Relaxed structures from a DFT study of the reaction C5H14NSi* → CH3* + C4H11NSi* at a full inhibitor layer of (dimethylamino)trimethylsilane (bound by SiMe3(NMe2) → SiC5H14N* + H*; 2.7 per nm²) on bare CoSi2(111), ending in a Si-Co-Si trilayer

They can include metastable forms and reference structures, such as a clean host or a free molecule. Learned potentials proposed many of the starting structures, and made any amorphous part.

A slab (C15Co27H45N3Si57), relaxed in r2SCAN+rVV10 with the first 27 atoms held:
147
Lattice="11.2586 0 0 -5.6293 9.7502 0 0 0 30" pbc="T T F"
Si 0 0 6
Si 3.753 0 6
Si 7.506 0 6
Si -1.876 3.25 6
Si 1.876 3.25 6
Si 5.629 3.25 6
Si -3.753 6.5 6
Si 0 6.5 6
Si 3.753 6.5 6
Co 0 2.167 6.766
Co 3.753 2.167 6.766
Co 7.506 2.167 6.766
Co -1.876 5.417 6.766
Co 1.876 5.417 6.766
Co 5.629 5.417 6.766
Co -3.753 8.667 6.766
Co 0 8.667 6.766
Co 3.753 8.667 6.766
Si 1.876 1.083 7.532
Si 5.629 1.083 7.532
Si 9.382 1.083 7.532
Si 0 4.333 7.532
Si 3.753 4.333 7.532
Si 7.506 4.333 7.532
Si -1.876 7.583 7.532
Si 1.876 7.583 7.532
Si 5.629 7.583 7.532
Si -0.002 2.168 9.034
Si 3.751 2.182 9.042
Si 7.518 2.164 9.039
Si -1.854 5.406 9.039
Si 1.882 5.414 9.044
Si 5.627 5.428 9.05
Si -3.75 8.677 9.046
Si 0.014 8.666 9.045
Si 3.739 8.659 9.027
Co 5.638 1.098 9.84
Co 9.386 1.065 9.824
Co 0.015 4.33 9.849
Co 7.522 4.334 9.832
Co -1.86 7.567 9.847
Co 1.872 7.573 9.848
Co 5.624 7.604 9.831
Co 1.881 1.102 9.859
Co 3.757 4.336 9.868
Si 3.765 0.004 10.522
Si 7.499 6.499 10.549
Si 0.007 0.016 10.641
Si -1.864 3.239 10.593
Si 5.633 3.259 10.596
Si 3.751 6.5 10.626
Si 1.882 9.741 10.618
Si 1.887 3.266 10.663
Si 0.015 6.48 10.658
Si 5.633 1.099 12.141
Si 9.368 1.092 12.088
Si 0.011 4.326 12.141
Si 7.538 4.322 12.125
Si -1.853 7.517 12.144
Si 1.852 7.534 12.144
Si 5.62 7.632 12.097
Si 1.889 1.131 12.16
Si 3.702 4.362 12.203
Co -3.759 6.512 12.815
Co -1.874 9.703 12.767
Co -1.855 3.248 12.872
Co 5.629 3.26 12.876
Co 3.769 6.548 12.938
Co 1.879 9.728 12.911
Co -0.005 0.038 12.965
Co 1.864 3.292 13.014
Co -0.01 6.444 13.031
Si 5.646 5.427 13.405
Si -3.774 8.674 13.439
Si 0.006 8.663 13.445
Si 7.522 2.155 13.524
Si -0.019 2.175 13.564
Si 3.766 8.715 13.555
Si 3.771 2.135 13.657
Si -1.942 5.373 13.734
Si 1.965 5.47 13.825
H 1.323 2.976 14.449
H 3.707 7.236 14.38
H -0.485 6.168 14.464
H 4.558 0.729 15.546
C 3.755 1.482 15.52
H 7.801 4.551 15.495
H 2.803 0.946 15.563
C -2.723 5.374 15.554
H -3.28 6.306 15.632
C 2.086 5.572 15.808
H 4.735 5.77 15.763
H -0.517 3.843 15.865
H 5.55 3.485 15.965
H 8.743 0.192 16.128
H 2.457 4.58 16.094
H 1.047 5.655 16.138
H 0.516 8.938 16.123
N 2.906 6.604 16.403
N 3.87 2.4 16.625
H 0.797 1.963 16.74
N -1.832 5.259 16.681
C 4.265 6.181 16.67
C 5.232 2.857 16.81
H 9.422 3.126 16.786
C -1.146 3.985 16.754
H -0.052 7.422 16.824
H 5.943 2.016 16.866
H 4.876 7.027 16.994
C 0.564 8.304 17.013
H 4.436 9.316 17.113
C 3.356 9.482 17.09
H 1.368 0.372 17.23
H -3.985 7.652 17.22
H -2.338 8.284 17.159
H 4.305 5.4 17.438
Si 2.348 7.936 17.395
C 1.266 1.408 17.556
H -0.498 3.951 17.632
H 5.321 3.44 17.726
C -3.038 7.702 17.764
H 0.119 8.861 17.842
H 8.755 0.461 17.875
Si 2.892 2.169 18.059
Si -2.4 5.993 18.165
H 2.02 4.5 18.305
H 6.556 5.103 18.252
H 0.573 1.419 18.403
H -3.229 8.254 18.687
H 4.079 0.124 18.87
C 2.579 3.797 18.925
C 7.432 5.026 18.9
H 7.67 3.966 19.022
H -0.083 6.429 18.967
H 3.502 4.288 19.243
C 2.591 7.51 19.209
C 3.799 1.088 19.297
C -0.998 6.024 19.398
H 3.656 7.397 19.435
H 2.094 6.587 19.509
H 4.712 1.58 19.642
H 1.993 3.607 19.83
H -0.777 5.026 19.785
H 2.21 8.318 19.84
H 7.151 5.419 19.881
H 3.18 0.895 20.178
H -1.268 6.65 20.252
